HSE06 on r2SCAN geometries run on a-InGaZnO (In:Ga:Zn = 3:1:1), O atom (bonded to 2 In and 2 Zn; 3.38 Å from the defect) at an O vacancy holding one H (charge -1; as H on metal; the missing O was bonded to 2 In and 1 Zn; nearest metals Ga at 1.1 Å, Zn at 1.8 Å, Zn at 2.0 Å, In at 3.3 Å and Zn at 3.4 Å) (remark: such values missed their lab check; a learned potential made the glass; it may ionize in a larger cell; metals trap two of the electrons, and in HSE06 such forms are almost never as stable as charge +1) finished: ¹⁷O quadrupolar coupling constant C_Q = 2.73 MHz